Computed values

Q: What does PBE+D3 give for a two-dimensional structure of SnSb2Te4?
A: The theoretical widest band gap in the vicinity of the Fermi level is 0.711 eV and the theoretical electronic gap between occupied and empty levels is 0.711 eV.

Task: estimate the HSE06+D3(BJ) result for V_Ga^{0} in tetragonal InGaAl2N4 (I-4, No. 82) (40-atom cell).
Answer: theoretical widest band gap in the vicinity of the Fermi level 1.215 eV, theoretical electronic gap between occupied and empty levels 0.775 eV, net magnetic moment of the simulation cell (spin only) 3 Bohr magnetons and highest spin moment of any atom 0.490 Bohr magnetons

Task: estimate the DFT (LDA) result for a sheet of ZnGa2S4.
Answer: theoretical widest band gap in the vicinity of the Fermi level 1.081 eV and theoretical electronic gap between occupied and empty levels 1.081 eV

Q: What does hybrid DFT (HSE06) give for H_i^{0} in tetragonal Zn2TiO4 (P4322, No. 95) (28-atom cell)?
A: The theoretical widest band gap in the vicinity of the Fermi level is 2.770 eV, the theoretical electronic gap between occupied and empty levels is 1.355 eV, the net magnetic moment of the simulation cell (spin only) is 1 Bohr magnetons and the highest spin moment of any atom is 0.371 Bohr magnetons.
When undoped Zn2TiO4 (cubic inverse spinel, Fd-3m) is measured, the optical gap is 3.56 eV (direct Tauc plot, phase assigned within multiphase powder, diffuse reflectance Tauc plot).

Q: What does DFT-PBE give for V_O^{0} in cubic Cu2O (Pn-3m, No. 224) (24-atom cell)?
A: The theoretical widest band gap in the vicinity of the Fermi level is 0.921 eV and the theoretical electronic gap between occupied and empty levels is 0.921 eV.
In experiments on undoped Cu2O (Pn-3m), the band gap is 2.0 eV (bulk).

Task: estimate the HSEsol result for tetragonal AgInSe2.
Answer: theoretical widest band gap in the vicinity of the Fermi level 0.873 eV and theoretical electronic gap between occupied and empty levels 0.873 eV
In the lab, it shows a band gap of 1.24 eV (chalcopyrite, direct).

Q: What does DFT (r2SCAN) give for Zr_Cd^{0} (site 2 of 2) in rhombohedral Cd2HfZrO6 (R3, No. 146) (30-atom cell)?
A: The theoretical widest band gap in the vicinity of the Fermi level is 1.892 eV and the theoretical electronic gap between occupied and empty levels is 0.199 eV.

Q: What does hybrid DFT (HSE06) give for In_Zn in cubic ordered ZnSe0.25S0.75 (P-43m, No. 215) (1 in 16)?
A: The theoretical widest band gap in the vicinity of the Fermi level is 1.811 eV, the theoretical electronic gap between occupied and empty levels is 0.282 eV, the net magnetic moment of the simulation cell (spin only) is 1 Bohr magnetons and the highest spin moment of any atom is 0.181 Bohr magnetons.